Simulation summary

When substitutional Sn on the Zr site (SnZr) in ZrSiS (P4/nmm) (-2.4% biaxial strain in the (001) plane, 1/8 doping) is calculated with revTPSS (remark: doubtful: it includes the strain energy of another functional's geometry), the energy of substitution is 5.10 eV.

When C substituting for As (site 5 of 5) in Ga3Al2As5 (Cm) (1 in 15) is calculated with PET-MAD-S 1.6+D3(BJ) (machine-learned potential), the energy of substitution is 2.05 eV.

We ran PBE on substitutional Ga on the Zn site (GaZn) (site 1 of 3) in Zn3InAlO6 (R3m) (1-in-12 replacement) (remark: doubtful: it includes the strain energy of another functional's geometry) and found that its energy of substitution is -0.25 eV.

We ran PET-OMAD-S (machine-learned potential) on substitutional Ge on the Sb site (GeSb) (site 1 of 2) in Ga3AsSb2 (P3m1) (+3% biaxial strain in the (0001) plane (cubic {111}), 1 in 8 substituted) and found that its energy of substitution is 0.58 eV.

When substitutional C on the N site (CN) (next to 6 Sc) in Sc2InN3 (P-3m1) (1-in-12 replacement) is calculated with r2SCAN+rVV10, the energy of substitution is 4.15 eV.

We ran PBEsol on substitutional In on the Si site (InSi) (site 1 of 3) in moissanite-6H (SiC) (1-in-24 replacement) (remark: doubtful) and found that its energy of substitution is 4.39 eV.

When substitutional Al on the In site (AlIn) (site 2 of 3) in TlIn3N4 (P3m1) (1-in-12 replacement) is calculated with PET-OMat-S (machine-learned potential), the energy of substitution is -2.36 eV.

We ran r2SCAN+rVV10 on substitutional Mn on the vanadium site (Mn_{V}) in VWN2 (Imm2) (1-in-8 replacement) (remark: doubtful: it includes the strain energy of another functional's geometry) and found that its energy of substitution is 1.18 eV.

When substitutional Al on the Ge site (AlGe) (next to 4 Ge) in ordered Sn0.375Ge0.625 (R3) (1-in-20 replacement) is calculated with PBE, the energy of substitution is 0.00 eV.

We ran PBE on substitutional Ti on the Nb site (TiNb) in scheelite LaNbO4 (1-in-4 replacement) (remark: doubtful) and found that its energy of substitution is 1.81 eV.

We ran PBE on substitutional vanadium on the Hf site (next to 4 N and 2 O) in Hf5N5O2 (C2/m) (1-in-15 replacement) (remark: doubtful) and found that its energy of substitution is 2.06 eV.

When Sb substituting for Sn in NaSnN (P63mc) (1 in 8) is calculated with r2SCAN, the energy of substitution is 1.17 eV.